Calculated properties

Within DFT-PBEsol, Bi24V2O41 (#16) is found to have a maximum thickness-shear electromechanical coupling coefficient k² of 2.9 %, a maximum effective transverse piezoelectric coefficient e31,f of 0.77 C/m² and a max. harvester FoM e31,f²/ε of 1.6 GPa.